Computed values

Calculations on monoclinic WO3 (space group P21/c, no. 14) ((001) plane strained biaxially by -1%) with PET-OMat-S (machine-learned potential) (remark: doubtful) yield an energy relative to the unstrained structure of 1.196 meV/atom and a direction-averaged in-plane stress σ_ip (positive for tension) of -1.148 GPa.

With PET-OMat-S (machine-learned potential), we obtain for intermetallic Fe3Co2 (space group I4/mmm, no. 139) (biaxially strained by +2.25% in the (001) plane, cell otherwise fixed) an energy relative to the unstrained structure of 14.20 meV/atom and a direction-averaged in-plane stress σ_ip (positive for tension) of 8.447 GPa.

Calculations on ordered Si0.5Ge0.375Sn0.125 (space group Pm, no. 6) ((100) plane strained biaxially by -0.75%) with PET-MAD-S 1.6 (machine-learned potential) yield an energy relative to the unstrained structure of 1.297 meV/atom and a direction-averaged in-plane stress σ_ip (positive for tension) of -1.281 GPa.

With GFN1-xTB (tight binding), we obtain for altaite (PbTe) (biaxially strained by +2.4% in the (111) plane, cell otherwise fixed) an energy relative to the unstrained structure of 21.43 meV/atom and a direction-averaged in-plane stress σ_ip (positive for tension) of 4.513 GPa.

Calculations on Mg5Hg3S4Se4 (space group R3m, no. 160) ((0001) plane strained biaxially by -3%) with PBE yield an energy relative to the unstrained structure of 12.99 meV/atom and a direction-averaged in-plane stress σ_ip (positive for tension) of -2.612 GPa.

With GFN1-xTB (tight binding), we obtain for SnSi5 (space group I-4m2) (-2.4% uniaxial strain along [100]) an energy relative to the unstrained structure of 4.662 meV/atom and a uniaxial stress (tension positive) of -2.658 GPa.

Calculations on InGa3SeS3 (space group P3m1, no. 156) (-3% [0001] uniaxial strain, lateral dimensions fixed) with PBEsol+D3(BJ) yield an energy relative to the unstrained structure of 4.596 meV/atom and a uniaxial stress (tension positive) of -2.195 GPa.

With MACE-MPA-0 (machine-learned potential), we obtain for Y2Sc2InGa2N7 (space group Imm2, no. 44) (biaxially strained by +2% in the (010) plane, cell otherwise fixed) an energy relative to the unstrained structure of 11.94 meV/atom and a direction-averaged in-plane stress σ_ip (positive for tension) of 7.438 GPa.

Calculations on CaF2 (calcium fluoride) (space group Pmc21, no. 26) (applied [100]–[010] shear of +2.25%) with PBE yield an energy relative to the unstrained structure of 0.346 meV/atom and a shearing stress (τ) of 0.316 GPa.

With Stillinger-Weber (force field), we obtain for Zn2SeTe (space group R3m) (-1.2% biaxial strain in the (0001) plane) an energy relative to the unstrained structure of 3.702 meV/atom and a direction-averaged in-plane stress σ_ip (positive for tension) of -2.039 GPa.

Calculations on orthorhombic PtSi (space group Pnma, no. 62) ((001) plane strained biaxially by -2%) with PET-OMAD-S (machine-learned potential) yield an energy relative to the unstrained structure of 10.17 meV/atom and a direction-averaged in-plane stress σ_ip (positive for tension) of -5.413 GPa.

Calculations on Ta2Mo4CN5 (space group P3m1, no. 156) ((0001) plane strained biaxially by +2%) with MACE-MPA-0 (machine-learned potential) yield an energy relative to the unstrained structure of 14.64 meV/atom and a direction-averaged in-plane stress σ_ip (positive for tension) of 10.60 GPa.

Calculations on an isolated sheet of WSSe (strained +0.75% along both in-plane axes) with CHGNet 0.3.0 (machine-learned potential) yield an energy relative to the unstrained structure of 1.362 meV/atom and a mean in-plane 2D stress (positive = tensile) of 0.867 N/m.

Calculations on zinc-blende CuCl (+2% [001] uniaxial strain, lateral dimensions fixed) with PBE+D4 yield an energy relative to the unstrained structure of 1.426 meV/atom and a uniaxial stress (tension positive) of 1.132 GPa.

With PET-OMAD-S (machine-learned potential), we obtain for lautite (CuAsS) ((001) plane strained biaxially by -1%) an energy relative to the unstrained structure of 0.985 meV/atom and a direction-averaged in-plane stress σ_ip (positive for tension) of -0.837 GPa.

With MACE-MPA-0 (machine-learned potential), we obtain for BaSrHf2O6 (barium strontium hafnium oxide) (space group Fm-3m, no. 225) ((110) plane strained biaxially by +1.6%) an energy relative to the unstrained structure of 7.167 meV/atom and a direction-averaged in-plane stress σ_ip (positive for tension) of 4.800 GPa.

Calculations on ordered Ga0.75Al0.25P (space group R3m, no. 160) (applied [1-100]–[11-20] shear of +4.5%) with GFN1-xTB (tight binding) yield an energy relative to the unstrained structure of 5.950 meV/atom and a shearing stress (τ) of 1.913 GPa.

Calculations on Se5Te (space group C2) (+3% biaxial strain in the (010) plane, other dimensions held) with PBE+D3(BJ) yield an energy relative to the unstrained structure of 11.75 meV/atom and a direction-averaged in-plane stress σ_ip (positive for tension) of 2.329 GPa.

Calculations on an isolated sheet of GaSe (gallium selenide) (strained +1.5% along both in-plane axes) with PBEsol+D3 yield an energy relative to the unstrained structure of 3.567 meV/atom and a mean in-plane 2D stress (positive = tensile) of 1.360 N/m.

With EAM (force field), we obtain for intermetallic Co2AgCu2 (space group R-3m, no. 166) (biaxially strained by +2.4% in the (0001) plane, cell otherwise fixed) an energy relative to the unstrained structure of 12.69 meV/atom and a direction-averaged in-plane stress σ_ip (positive for tension) of 6.228 GPa.

With MACE-MPA-0 (machine-learned potential), we obtain for La5YO9 (lanthanum yttrium oxide) (space group P3m1, no. 156) ((11-20) plane strained biaxially by -1.5%) an energy relative to the unstrained structure of 2.946 meV/atom and a direction-averaged in-plane stress σ_ip (positive for tension) of -1.981 GPa.

Calculations on CuGaW2O8 (copper gallium tungsten oxide) (space group C2/c, no. 15) ((100) plane strained biaxially by -1%) with PET-MAD-S 1.6 (machine-learned potential) yield an energy relative to the unstrained structure of 1.630 meV/atom and a direction-averaged in-plane stress σ_ip (positive for tension) of -2.458 GPa.

With PET-MAD-S 1.6 (machine-learned potential), we obtain for γ-Nb5Si3 ((11-20) plane strained biaxially by -2%) an energy relative to the unstrained structure of 13.59 meV/atom and a direction-averaged in-plane stress σ_ip (positive for tension) of -6.999 GPa.

Calculations on ordered W0.25Mo0.75N (space group P2/m, no. 10) ((010) plane strained biaxially by +2.4%) with PET-OMAD-S (machine-learned potential) yield an energy relative to the unstrained structure of 23.24 meV/atom and a direction-averaged in-plane stress σ_ip (positive for tension) of 15.78 GPa.